* Rh3Ca (space group C2/m): DFT (r2SCAN) unscreened plasma energy of free electrons 3.18 eV, least unscreened plasma energy over polarisations 2.16 eV, lowest plasmon 9.85 eV, plasmonic quality −ε1/ε2 at 633 nm 0.55, sunlight absorbed by an opaque piece 30 %, daylight through a 10 nm film 18 %
* NiRh4Al5 (space group P4/mmm): DFT (r2SCAN) unscreened plasma energy of free electrons 4.74 eV, least unscreened plasma energy over polarisations 4.05 eV, lowest plasmon 20.02 eV, plasmonic quality −ε1/ε2 at 633 nm 0.08, sunlight absorbed by an opaque piece 45 %, daylight through a 10 nm film 35 %